{"compound": "Y4MgS7", "space_group": "Cm", "method": "hybrid DFT (HSE06)", "calculated direct band gap [eV]": 2.26}
{"compound": "K3AuSn4", "space_group": "Pmmn", "method": "hybrid DFT (HSE06)", "calculated direct band gap [eV]": 0.95, "calculated band gap with SOC [eV]": 0.81}
{"compound": "Al2S3", "space_group": "R-3c", "method": "hybrid DFT (HSE06)", "calculated direct band gap [eV]": 3.69, "experimental value": "Al2S3 (P61): band gap 4.1 eV"}
{"compound": "SrBi2O6", "space_group": "P-31m", "method": "hybrid DFT (HSE06)", "calculated direct band gap [eV]": 2.91}
{"compound": "LaBi3S6", "space_group": "P21/m", "method": "hybrid DFT (HSE06)", "calculated direct band gap [eV]": 2.03}
{"compound": "Li2MgCl4", "space_group": "Imma", "method": "hybrid DFT (HSE06)", "calculated direct band gap [eV]": 6.93}
{"compound": "AcN", "space_group": "P63mc", "method": "hybrid DFT (HSE06)", "calculated direct band gap [eV]": 1.51}
{"compound": "Fe2O(SO4)2", "space_group": "C2/m", "method": "r²SCAN+U", "calculated direct band gap [eV]": 3.09}